gallium mononitride, substitutional germanium on the nitrogen site, charge +1, spin 1, about C3v symmetry, nucleus: Ga with 3 N at 1.90 to 1.92 Å and 1 Ge at 2.35 Å, 2.35 Å from the atom with the most spin, mean of 3 alike; HSE06; e²qQ/h for ⁶⁹Ga 39.7 MHz; η_EFG 0.21; N↑ − N↓ in the atom's Voronoi cell 0.135 electrons; s-orbital spin population in the atom's PAW sphere 0.004 electrons; atomic p spin population ρp (PAW sphere) 0.071 electrons; d contribution to the site's PAW-sphere spin magnetisation 0.023 electrons